DFT results

[DFT-PBEsol] tetragonal Rh5Ni (space group No. 123): D(E) averaged from about 0.2 eV below to about 0.2 eV above EF = 1.452 states/eV per atom, VRH shear modulus G = 157.4 GPa, polycrystalline Young's modulus (Hill) = 398.6 GPa, second-order elastic constant C11 = 512.1 GPa, second-order elastic constant C12 = 139.5 GPa, second-order elastic constant C13 = 211.5 GPa